Calculated properties

Crystal & System & Method & Remark & Adsorption energy prior to reaction (negative values indicate binding) [eV] & net energy change from isolated reactants to isolated products [eV] & ΔE (separated reactants → adsorbed products, before desorption) [eV] & Desorption energy E_des of the gaseous product [eV] \\
\hline
β-Si₃N₄(0001) surface with 6.0 NH₂/nm² and 6.0 NH/nm² & reaction N-H* + SiH3Cl → N-SiH3* + HCl (first ligand exchange), 1.50 nm² supercell & r2SCAN+rVV10 & not checked against measurements & -0.48 & 0.19 & -0.12 & 0.31 \\